## NaCl-type GdN
r²SCAN results
formation enthalpy: -1.78 eV/atom
lab value: formation enthalpy = -331 kJ/mol (rock salt)

## ZrAu2 (I4/mmm)
rev-vdW-DF2 results
site-resolved spin magnetic moment of Zr: 0.00 Bohr magnetons